Calculated properties

amorphous In-Ga-Zn oxide (In:Ga:Zn = 3:2:1), O atom (bonded to 3 In and 1 Ga; 3.64 Å from the defect) at an O vacancy (charge +2; the missing O was bonded to 3 In and 1 Ga; nearest metals In at 2.3 Å, In at 2.4 Å, Ga at 2.4 Å, In at 2.5 Å and Ga at 3.7 Å); r²SCAN (remark: not checked against measurements; a learned potential made the glass; without the cell's charged background, about 0.2 eV higher per unit of positive charge; with the core hole its sign may differ); initial-state O 1s binding-energy shift (relative to its element's mean in the defect-free film): 0.55 eV; initial-state O 1s binding-energy shift (relative to the same atom without the defect): 0.18 eV
amorphous Ga-Zn mixed oxide with a molar Ga-to-Zn ratio of 1:5, O atom (bonded to 1 Ga and 2 Zn; to 1 Ga and 3 Zn without the defect; 3.60 Å from the defect) at interstitial H (charge +1; as a hydroxyl; nearest metals Zn at 2.4 Å, Zn at 2.5 Å, Zn at 2.5 Å, Zn at 2.6 Å and Zn at 2.8 Å); r²SCAN (remark: not checked against measurements; a learned potential made the glass; includes a lasting rearrangement of the glass; without the cell's charged background, about 0.2 eV higher per unit of positive charge; with the core hole its sign may differ); initial-state O 1s binding-energy shift (relative to its element's mean in the defect-free film): 0.08 eV; initial-state O 1s binding-energy shift (relative to the same atom without the defect): -0.18 eV
amorphous In-Ga mixed oxide with a molar In-to-Ga ratio of 2:1, O atom (bonded to 2 In and 1 Ga; 3.83 Å from the defect) at an O vacancy (charge +2; the missing O was bonded to 2 In and 1 Ga; nearest metals Ga at 2.1 Å, In at 2.3 Å, In at 2.4 Å, In at 3.4 Å and In at 3.6 Å); r²SCAN (remark: not checked against measurements; a learned potential made the glass; without the cell's charged background, about 0.2 eV higher per unit of positive charge; with the core hole its sign may differ); initial-state O 1s binding-energy shift (relative to its element's mean in the defect-free film): 0.06 eV; initial-state O 1s binding-energy shift (relative to the same atom without the defect): 0.16 eV
amorphous In-Ga-Zn oxide (In:Ga:Zn = 1:1:4), O atom (neighbours Zn at 1.88 Å (which has 4 O), Zn at 1.92 Å (4 O), In at 2.27 Å (6 O), Zn at 2.47 Å (4 O); 2.57 Å from the defect) at an O vacancy with one H 2.9 Å away (charge -1; as H on metal; the missing O was bonded to 4 Zn; the metals nearest to the vacant site are Zn at 1.1 Å, Zn at 1.6 Å, Zn at 2.2 Å, Zn at 3.2 Å and Zn at 3.3 Å); r²SCAN (remark: not checked against measurements; a learned potential made the glass; metals trap two of the electrons, and in HSE06 such forms are almost never as stable as charge +1; includes a lasting rearrangement of the glass; without the cell's charged background, about 0.2 eV higher per unit of positive charge; with the core hole its sign may differ); initial-state O 1s binding-energy shift (relative to its element's mean in the defect-free film): -0.63 eV; initial-state O 1s binding-energy shift (relative to the same atom without the defect): -0.89 eV
amorphous In-Ga mixed oxide with a molar In-to-Ga ratio of 1:5, O atom (neighbours Ga at 1.77 Å (which has 4 O), Ga at 1.78 Å (4 O); 3.11 Å from the defect) at interstitial H (charge -1; as H on metal; nearest metals Ga at 1.5 Å, In at 2.5 Å, Ga at 2.8 Å, Ga at 2.9 Å and Ga at 3.2 Å); r²SCAN (remark: not checked against measurements; a learned potential made the glass; usually not the lowest form at this charge; without the cell's charged background, about 0.2 eV higher per unit of positive charge; with the core hole its sign may differ); initial-state O 1s binding-energy shift (relative to its element's mean in the defect-free film): -0.67 eV; initial-state O 1s binding-energy shift (relative to the same atom without the defect): -0.48 eV
amorphous oxide with a metal composition of In:Ga:Zn = 2:3:1, O atom (of a hydroxyl; neighbours Zn at 1.99 Å (which has 5 O), In at 2.12 Å (5 O); H at 0.984 Å; 0.98 Å from the defect) at interstitial H (charge -1; as a hydroxyl; nearest metals Zn at 2.4 Å, Ga at 2.6 Å, In at 2.7 Å, In at 2.8 Å and Ga at 3.0 Å); r²SCAN (remark: not checked against measurements; a learned potential made the glass; it may ionize in a larger cell; metals trap two of the electrons, and in HSE06 such forms are almost never as stable as charge +1; without the cell's charged background, about 0.2 eV higher per unit of positive charge; with the core hole its sign may differ); initial-state O 1s binding-energy shift (relative to its element's mean in the defect-free film): 0.20 eV; initial-state O 1s binding-energy shift (relative to the same atom without the defect): 0.66 eV
amorphous In-Ga mixed oxide with a molar In-to-Ga ratio of 1:2, O atom (bonded to 2 In and 1 Ga; 3.30 Å from the defect) at an O vacancy (charge +2; the missing O was bonded to 1 In and 2 Ga; nearest metals Ga at 2.0 Å, Ga at 2.3 Å, In at 2.5 Å, Ga at 2.9 Å and Ga at 3.1 Å); r²SCAN (remark: not checked against measurements; a learned potential made the glass; without the cell's charged background, about 0.2 eV higher per unit of positive charge; with the core hole its sign may differ); initial-state O 1s binding-energy shift (relative to its element's mean in the defect-free film): 0.17 eV; initial-state O 1s binding-energy shift (relative to the same atom without the defect): 0.15 eV
amorphous In-Zn mixed oxide with a molar In-to-Zn ratio of 5:1, O atom (bonded to 3 In and 1 Zn; 3.75 Å from the defect) at an O vacancy holding one H (charge +1; as H on metal; the missing O was bonded to 3 In and 1 Zn; nearest metals In at 2.1 Å, In at 2.2 Å, In at 2.6 Å, Zn at 3.3 Å and In at 3.4 Å); r²SCAN (remark: not checked against measurements; a learned potential made the glass; without the cell's charged background, about 0.2 eV higher per unit of positive charge; with the core hole its sign may differ); initial-state O 1s binding-energy shift (relative to its element's mean in the defect-free film): -0.14 eV; initial-state O 1s binding-energy shift (relative to the same atom without the defect): -0.01 eV
amorphous In-Ga-Zn oxide (In:Ga:Zn = 4:1:1), O atom (of a hydroxyl; neighbours In at 2.14 Å (which has 5 O), In at 2.30 Å (5 O), In at 2.34 Å (5 O); H at 0.991 Å; 0.99 Å from the defect) at an O vacancy holding two H (charge +2; as one H on metal and a hydroxyl; the missing O was bonded to 4 In; nearest metals In at 2.1 Å, In at 2.3 Å, In at 2.5 Å, In at 2.6 Å and Ga at 3.3 Å); r²SCAN (remark: not checked against measurements; a learned potential made the glass; without the cell's charged background, about 0.2 eV higher per unit of positive charge; with the core hole its sign may differ); initial-state O 1s binding-energy shift (relative to its element's mean in the defect-free film): 1.09 eV; initial-state O 1s binding-energy shift (relative to the same atom without the defect): 1.37 eV
amorphous Ga-Zn mixed oxide with a molar Ga-to-Zn ratio of 1:2, O atom (bonded to 1 Ga and 3 Zn; 3.16 Å from the defect) at an O vacancy holding two H (charge 0; as two H on metals; the missing O was bonded to 4 Zn; nearest metals Zn at 1.6 Å, Zn at 1.8 Å, Zn at 2.3 Å, Zn at 2.6 Å and Zn at 3.4 Å); r²SCAN (remark: not checked against measurements; a learned potential made the glass; with the core hole its sign may differ); initial-state O 1s binding-energy shift (relative to its element's mean in the defect-free film): 0.24 eV; initial-state O 1s binding-energy shift (relative to the same atom without the defect): -0.20 eV
amorphous oxide with a metal composition of In:Ga:Zn = 3:1:1, O atom (bonded to 2 Ga and 1 Zn; 2.88 Å from the defect) at an O vacancy with one H 2.2 Å away (charge -1; as H on metal; the missing O was bonded to 4 In; the metals nearest to the vacant site are In at 1.8 Å, In at 2.0 Å, In at 2.4 Å, In at 2.6 Å and In at 3.7 Å); r²SCAN (remark: not checked against measurements; a learned potential made the glass; it may ionize in a larger cell; metals trap two of the electrons, and in HSE06 such forms are almost never as stable as charge +1; without the cell's charged background, about 0.2 eV higher per unit of positive charge; with the core hole its sign may differ); initial-state O 1s binding-energy shift (relative to its element's mean in the defect-free film): 0.04 eV; initial-state O 1s binding-energy shift (relative to the same atom without the defect): -0.07 eV
amorphous phase of InGaZnO4 (3 K/ps quench), O atom (bonded to 2 In and 1 Ga; 3.47 Å from the defect) at interstitial H (charge +1; as a hydroxyl; nearest metals Ga at 2.4 Å, Zn at 2.5 Å, In at 2.9 Å, Zn at 3.0 Å and Ga at 3.3 Å); r²SCAN (remark: not checked against measurements; a learned potential made the glass; without the cell's charged background, about 0.2 eV higher per unit of positive charge; with the core hole its sign may differ); initial-state O 1s binding-energy shift (relative to its element's mean in the defect-free film): -0.28 eV; initial-state O 1s binding-energy shift (relative to the same atom without the defect): -0.03 eV
amorphous oxide with a metal composition of In:Ga:Zn = 1:3:2, O atom (bonded to 1 In, 2 Ga and 1 Zn; 2.70 Å from the defect) at an O vacancy holding two H (charge 0; as two H on metals; the missing O was bonded to 1 Ga and 3 Zn; nearest metals Zn at 1.7 Å, Zn at 2.0 Å, Ga at 2.3 Å, Zn at 2.9 Å and Ga at 3.2 Å); r²SCAN (remark: not checked against measurements; a learned potential made the glass; with the core hole its sign may differ); initial-state O 1s binding-energy shift (relative to its element's mean in the defect-free film): -0.04 eV; initial-state O 1s binding-energy shift (relative to the same atom without the defect): 0.28 eV
amorphous oxide with a metal composition of In:Ga:Zn = 5:1:6, O atom (bonded to 3 In and 1 Ga; to 3 In without the defect; 2.64 Å from the defect) at an O vacancy holding one H (charge -1; as H on metal; the missing O was bonded to 3 In and 1 Ga; nearest metals In at 2.2 Å, In at 2.6 Å, Ga at 2.7 Å, In at 2.8 Å and In at 3.3 Å); r²SCAN (remark: not checked against measurements; a learned potential made the glass; it may ionize in a larger cell; metals trap two of the electrons, and in HSE06 such forms are almost never as stable as charge +1; without the cell's charged background, about 0.2 eV higher per unit of positive charge; with the core hole its sign may differ); initial-state O 1s binding-energy shift (relative to its element's mean in the defect-free film): 0.78 eV; initial-state O 1s binding-energy shift (relative to the same atom without the defect): 1.08 eV
amorphous In-Ga mixed oxide with a molar In-to-Ga ratio of 1:1, O atom (of a hydroxyl; neighbours In at 2.12 Å (which has 6 O), In at 2.12 Å (5 O), In at 2.64 Å (6 O); H at 0.972 Å; 0.97 Å from the defect) at two interstitial H from a split H2 (charge 0; as one H on metal and a hydroxyl; the metals nearest to either H are In at 1.8 Å, Ga at 2.3 Å, In at 2.7 Å, In at 2.7 Å and In at 2.8 Å); r²SCAN (remark: not checked against measurements; a learned potential made the glass; with the core hole its sign may differ); initial-state O 1s binding-energy shift (relative to its element's mean in the defect-free film): 0.63 eV; initial-state O 1s binding-energy shift (relative to the same atom without the defect): 1.40 eV
amorphous oxide with a metal composition of In:Ga:Zn = 1:4:1, O atom (bonded to 1 In and 3 Ga; 3.44 Å from the defect) at interstitial H (charge +1; as a hydroxyl; nearest metals Ga at 2.3 Å, Zn at 2.3 Å, Ga at 2.4 Å, Ga at 2.5 Å and In at 2.8 Å); r²SCAN (remark: not checked against measurements; a learned potential made the glass; without the cell's charged background, about 0.2 eV higher per unit of positive charge; with the core hole its sign may differ); initial-state O 1s binding-energy shift (relative to its element's mean in the defect-free film): 0.08 eV; initial-state O 1s binding-energy shift (relative to the same atom without the defect): 0.19 eV
amorphous oxide with a metal composition of In:Ga:Zn = 2:1:1, O atom (bonded to 3 In and 1 Zn; 3.82 Å from the defect) at an O vacancy (charge 0; the missing O was bonded to 1 In and 2 Ga; nearest metals Ga at 1.1 Å, Ga at 1.7 Å, In at 2.6 Å, In at 3.0 Å and Zn at 3.3 Å); r²SCAN (remark: not checked against measurements; a learned potential made the glass; with the core hole its sign may differ); initial-state O 1s binding-energy shift (relative to its element's mean in the defect-free film): 0.00 eV; initial-state O 1s binding-energy shift (relative to the same atom without the defect): 0.01 eV
amorphous oxide with a metal composition of In:Ga:Zn = 1:2:1, O atom (bonded to 3 Ga; 3.06 Å from the defect) at an O vacancy holding one H (charge -1; as H on metal; the missing O was bonded to 1 In and 2 Ga; nearest metals Ga at 1.7 Å, Ga at 2.1 Å, Ga at 2.5 Å, In at 3.2 Å and In at 3.4 Å); r²SCAN (remark: not checked against measurements; a learned potential made the glass; metals trap two of the electrons, and in HSE06 such forms are almost never as stable as charge +1; includes a lasting rearrangement of the glass; without the cell's charged background, about 0.2 eV higher per unit of positive charge; with the core hole its sign may differ); initial-state O 1s binding-energy shift (relative to its element's mean in the defect-free film): 0.00 eV; initial-state O 1s binding-energy shift (relative to the same atom without the defect): 0.05 eV
amorphous oxide with a metal composition of In:Ga:Zn = 1:3:6, O atom (bonded to 2 Ga and 1 Zn; to 1 Ga and 2 Zn without the defect; 2.37 Å from the defect) at an O vacancy (charge +2; the missing O was bonded to 1 Ga and 3 Zn; nearest metals Zn at 1.7 Å, Ga at 2.3 Å, Ga at 2.6 Å, Zn at 2.8 Å and Zn at 2.8 Å); r²SCAN (remark: not checked against measurements; a learned potential made the glass; includes a lasting rearrangement of the glass; without the cell's charged background, about 0.2 eV higher per unit of positive charge; with the core hole its sign may differ); initial-state O 1s binding-energy shift (relative to its element's mean in the defect-free film): -0.46 eV; initial-state O 1s binding-energy shift (relative to the same atom without the defect): -0.03 eV
amorphous oxide with a metal composition of In:Ga:Zn = 2:1:3, O atom (neighbours Zn at 1.98 Å (which has 4 O), Ga at 2.05 Å (4 O), In at 2.12 Å (6 O), Zn at 2.13 Å (5 O); 2.41 Å from the defect) at interstitial H (charge -1; as H on metal; nearest metals Ga at 1.6 Å, In at 1.9 Å, Zn at 2.7 Å, Zn at 3.0 Å and Ga at 3.2 Å); r²SCAN (remark: not checked against measurements; a learned potential made the glass; usually not the lowest form at this charge; without the cell's charged background, about 0.2 eV higher per unit of positive charge; with the core hole its sign may differ); initial-state O 1s binding-energy shift (relative to its element's mean in the defect-free film): -0.66 eV; initial-state O 1s binding-energy shift (relative to the same atom without the defect): -0.97 eV
amorphous In-Ga-Zn oxide (In:Ga:Zn = 2:1:2), O atom (bonded to 2 In and 1 Zn; 2.89 Å from the defect) at an O vacancy (charge 0; the missing O was bonded to 1 In, 1 Ga and 1 Zn; nearest metals Ga at 1.6 Å, In at 1.6 Å, Zn at 2.0 Å, In at 3.3 Å and Zn at 3.4 Å); r²SCAN (remark: not checked against measurements; a learned potential made the glass; with the core hole its sign may differ); initial-state O 1s binding-energy shift (relative to its element's mean in the defect-free film): 0.36 eV; initial-state O 1s binding-energy shift (relative to the same atom without the defect): 0.24 eV
amorphous Ga-Zn mixed oxide with a molar Ga-to-Zn ratio of 2:1, O atom (bonded to 2 Ga and 2 Zn; 3.70 Å from the defect) at an O vacancy holding one H (charge -1; as H on metal; the missing O was bonded to 2 Ga and 1 Zn; nearest metals Ga at 1.6 Å, Zn at 1.8 Å, Ga at 3.1 Å, Zn at 3.4 Å and Ga at 3.5 Å); r²SCAN (remark: not checked against measurements; a learned potential made the glass; metals trap two of the electrons; without the cell's charged background, about 0.2 eV higher per unit of positive charge; with the core hole its sign may differ); initial-state O 1s binding-energy shift (relative to its element's mean in the defect-free film): -0.24 eV; initial-state O 1s binding-energy shift (relative to the same atom without the defect): -0.06 eV
amorphous In-Zn mixed oxide with a molar In-to-Zn ratio of 2:1, O atom (bonded to 4 In; 3.55 Å from the defect) at an O vacancy holding two H (charge 0; as two H on metals; the missing O was bonded to 2 In and 2 Zn; nearest metals Zn at 2.1 Å, In at 2.3 Å, In at 2.5 Å, In at 3.0 Å and Zn at 3.3 Å); r²SCAN (remark: not checked against measurements; a learned potential made the glass; includes a lasting rearrangement of the glass; with the core hole its sign may differ); initial-state O 1s binding-energy shift (relative to its element's mean in the defect-free film): -0.48 eV; initial-state O 1s binding-energy shift (relative to the same atom without the defect): -0.25 eV
non-crystalline In2O3, O atom (bonded to 3 In; 2.44 Å from the defect) at an O vacancy (charge +2; the missing O was bonded to 3 In; nearest metals In at 2.1 Å, In at 2.2 Å, In at 2.4 Å, In at 2.8 Å and In at 3.3 Å); r²SCAN (remark: not checked against measurements; a learned potential made the glass; without the cell's charged background, about 0.2 eV higher per unit of positive charge; with the core hole its sign may differ); initial-state O 1s binding-energy shift (relative to its element's mean in the defect-free film): -0.01 eV; initial-state O 1s binding-energy shift (relative to the same atom without the defect): 0.48 eV
amorphous In-Ga-Zn oxide (In:Ga:Zn = 10:1:1), O atom (bonded to 4 In; 2.96 Å from the defect) at interstitial H (charge +1; as a hydroxyl; nearest metals Zn at 2.5 Å, In at 2.8 Å, In at 2.9 Å, In at 3.0 Å and In at 3.0 Å); r²SCAN (remark: not checked against measurements; a learned potential made the glass; the structure isn't a minimum in HSE06; includes a lasting rearrangement of the glass; without the cell's charged background, about 0.2 eV higher per unit of positive charge; with the core hole its sign may differ); initial-state O 1s binding-energy shift (relative to its element's mean in the defect-free film): 0.28 eV; initial-state O 1s binding-energy shift (relative to the same atom without the defect): 0.17 eV
amorphous Ga-Zn oxide (Ga:Zn = 1:1), O atom (bonded to 3 Ga; 3.37 Å from the defect) at an O vacancy holding one H (charge +1; as H on metal; the missing O was bonded to 2 Ga and 1 Zn; nearest metals Ga at 1.8 Å, Ga at 1.9 Å, Zn at 2.6 Å, Zn at 2.9 Å and Ga at 3.3 Å); r²SCAN (remark: not checked against measurements; a learned potential made the glass; without the cell's charged background, about 0.2 eV higher per unit of positive charge; with the core hole its sign may differ); initial-state O 1s binding-energy shift (relative to its element's mean in the defect-free film): 0.46 eV; initial-state O 1s binding-energy shift (relative to the same atom without the defect): 0.18 eV
amorphous Ga-Zn mixed oxide with a molar Ga-to-Zn ratio of 5:1, O atom (bonded to 3 Ga; 2.68 Å from the defect) at interstitial H (charge +1; as a hydroxyl; nearest metals Ga at 2.3 Å, Zn at 2.3 Å, Ga at 2.6 Å, Ga at 2.7 Å and Ga at 2.8 Å); r²SCAN (remark: not checked against measurements; a learned potential made the glass; includes a lasting rearrangement of the glass; without the cell's charged background, about 0.2 eV higher per unit of positive charge; with the core hole its sign may differ); initial-state O 1s binding-energy shift (relative to its element's mean in the defect-free film): -0.06 eV; initial-state O 1s binding-energy shift (relative to the same atom without the defect): 0.02 eV
amorphous oxide with a metal composition of In:Ga:Zn = 1:1:2, O atom (bonded to 1 Ga and 3 Zn; 2.56 Å from the defect) at an O vacancy holding two H (charge 0; as two H on metals; the missing O was bonded to 2 In and 2 Zn; nearest metals Zn at 1.8 Å, In at 2.2 Å, In at 2.4 Å, Zn at 2.6 Å and Ga at 3.3 Å); r²SCAN (remark: not checked against measurements; a learned potential made the glass; with the core hole its sign may differ); initial-state O 1s binding-energy shift (relative to its element's mean in the defect-free film): 0.80 eV; initial-state O 1s binding-energy shift (relative to the same atom without the defect): 0.35 eV
amorphous In-Zn oxide (In:Zn = 1:5), O atom (bonded to 4 Zn; 2.67 Å from the defect) at interstitial H (charge -1; as H on metal; nearest metals Zn at 1.7 Å, Zn at 1.7 Å, Zn at 1.9 Å, Zn at 3.1 Å and Zn at 3.2 Å); r²SCAN (remark: not checked against measurements; a learned potential made the glass; usually not the lowest form at this charge; without the cell's charged background, about 0.2 eV higher per unit of positive charge; with the core hole its sign may differ); initial-state O 1s binding-energy shift (relative to its element's mean in the defect-free film): 0.04 eV; initial-state O 1s binding-energy shift (relative to the same atom without the defect): 0.16 eV
non-crystalline Ga2O3, O atom (bonded to 3 Ga; 3.68 Å from the defect) at interstitial H (charge -1; as H on metal; nearest metals Ga at 1.6 Å, Ga at 2.0 Å, Ga at 2.7 Å, Ga at 2.9 Å and Ga at 2.9 Å); r²SCAN (remark: not checked against measurements; a learned potential made the glass; usually not the lowest form at this charge; without the cell's charged background, about 0.2 eV higher per unit of positive charge; with the core hole its sign may differ); initial-state O 1s binding-energy shift (relative to its element's mean in the defect-free film): 0.03 eV; initial-state O 1s binding-energy shift (relative to the same atom without the defect): -0.13 eV
amorphous In-Ga mixed oxide with a molar In-to-Ga ratio of 3:1, O atom (bonded to 3 In and 1 Ga; 3.40 Å from the defect) at interstitial H (charge -1; as H on metal; nearest metals In at 1.8 Å, In at 1.9 Å, Ga at 2.8 Å, In at 3.1 Å and In at 3.4 Å); r²SCAN (remark: not checked against measurements; a learned potential made the glass; usually not the lowest form at this charge; without the cell's charged background, about 0.2 eV higher per unit of positive charge; with the core hole its sign may differ); initial-state O 1s binding-energy shift (relative to its element's mean in the defect-free film): 0.35 eV; initial-state O 1s binding-energy shift (relative to the same atom without the defect): -0.02 eV
amorphous In-Zn mixed oxide with a molar In-to-Zn ratio of 1:3, O atom (bonded to 2 In and 2 Zn; 2.65 Å from the defect) at an O vacancy holding one H (charge +1; as H on metal; the missing O was bonded to 1 In and 3 Zn; nearest metals Zn at 1.7 Å, Zn at 2.2 Å, In at 2.2 Å, Zn at 2.5 Å and Zn at 3.2 Å); r²SCAN (remark: not checked against measurements; a learned potential made the glass; without the cell's charged background, about 0.2 eV higher per unit of positive charge; with the core hole its sign may differ); initial-state O 1s binding-energy shift (relative to its element's mean in the defect-free film): 0.59 eV; initial-state O 1s binding-energy shift (relative to the same atom without the defect): 0.42 eV